{"formula": "SnS", "case": "ultrathin sheet", "xc": "DFT (LDA)", "enthalpy of formation [eV/atom]": -0.39}
{"formula": "TiMoS4", "sg": "#6", "xc": "GFN1-xTB (tight binding)", "bulk modulus K [GPa]": 50}